Computed values

crystal & symmetry & case & method & calculated energy gap [eV] \\
\hline
HgBi$_2$ & P-3m1 & - & HSE06 & 0.00 \\
HfGe2BiO8 & I-4m2 & - & LDA & 0.00 \\
SnGe$_2$ & Imma & - & HSE06 & 0.00 \\
Co$_2$ZnAl$_3$ & P4/mmm & (101) surface, 5.5 Å thick film & HSE06 & 0.00 \\